[rev-vdW-DF2] pristine (110) facet of W, ordered monolayer of the thiol C18H38S (R-SH → RS* + ½ H2, R = octadecyl), grafting density 4.72 molecules/nm², 1 per simulation cell (remark: this kind of calculation missed its lab check; such tilts were far too large): inclination of the molecular tails to the surface normal = 34 degrees
[rev-vdW-DF2] bare Ir(111), ordered monolayer of the phosphonic acid C6H2F5O3P (R-PO(OH)2 → RPO3H* + ½ H2, R = pentafluorophenyl), 2.62 molecules per nm², 1 per cell (remark: this kind of calculation missed its lab check; such tilts were far too large): inclination of the molecular tails to the surface normal = 19 degrees
[rev-vdW-DF2] pristine (111) facet of Al, ordered monolayer of the alcohol C10H5F17O (R-OH → RO* + ½ H2, R = 1H,1H,2H,2H-perfluorodecyl), grafting density 3.63 molecules/nm², 1 per simulation cell (remark: this kind of calculation missed its lab check; such tilts were far too large): inclination of the molecular tails to the surface normal = 22 degrees
[rev-vdW-DF2] uncoated wurtzite-phase ZnO (10-10), ordered monolayer of the carboxylic acid C7HF5O2 (R-COOH → RCOO* + H*, R = pentafluorophenyl, H* on a surface anion), grafting density 2.98 molecules/nm², 1 per simulation cell (remark: this kind of calculation missed its lab check; such tilts were far too large): inclination of the molecular tails to the surface normal = 43 degrees
[rev-vdW-DF2] clean rutile GeO2(110), ordered monolayer of the amine C8H19N (R-NH2 → RNH2*, R = octyl), grafting density 2.8 molecules/nm², 1 per simulation cell (remark: this kind of calculation missed its lab check; sensitive to the slab's thickness; such tilts were far too large): inclination of the molecular tails to the surface normal = 59 degrees
[rev-vdW-DF2] bare rutile TiO2(110), ordered monolayer of the phosphonic acid C4H11O3P (R-PO(OH)2 → RPO3H* + H*, R = butyl, H* on a surface anion), 2.61 molecules per nm², 1 per cell (remark: this kind of calculation missed its lab check; sensitive to the slab's thickness; such tilts were far too large): inclination of the molecular tails to the surface normal = 88 degrees
[rev-vdW-DF2] pristine (111) facet of Pt, ordered monolayer of the sulfonic acid C18H38O3S (R-SO3H → RSO3* + ½ H2, R = octadecyl), grafting density 5 molecules/nm², 1 per simulation cell (remark: this kind of calculation missed its lab check; such tilts were far too large; includes a rearrangement of the surface): inclination of the molecular tails to the surface normal = 34 degrees
[rev-vdW-DF2] adsorbate-free TiN(100), ordered monolayer of the sulfonic acid C4H10O3S (R-SO3H → RSO3* + ½ H2, R = butyl), grafting density 3.74 molecules/nm², 1 per simulation cell (remark: this kind of calculation missed its lab check; such tilts were far too large): inclination of the molecular tails to the surface normal = 48 degrees